First-principles data

Q: What does DFT (r2SCAN) give for Pd5Bi (space group No. 67)?
A: The heat of formation is -0.18 eV/atom.

Task: estimate the r2SCAN+rVV10 result for ordered Rb0.5K0.5Cl (space group No. 166).
Answer: heat of formation -2.28 eV/atom

Q: What does PBE0 give for Ba2LaOsO6 (space group No. 148)?
A: The heat of formation is -2.52 eV/atom.

Q: What does HSEsol give for RbZn3ScS5 (space group No. 160)?
A: The heat of formation is -1.35 eV/atom.